compound, space group, theory, remark, ΔEf [eV per atom]
ZrCoH3, Cmcm, optB86b-vdW, doubtful: it includes the strain energy of another functional's geometry, -0.44
Li6Pb5Al, P3m1, PBEsol, doubtful: it includes the strain energy of another functional's geometry, -0.21
In2Ga2Se3Te, #156, r2SCAN+D3(BJ), doubtful: it includes the strain energy of another functional's geometry, -0.59
GaAl2As2Sb, #156, r2SCAN+D4, -, -0.39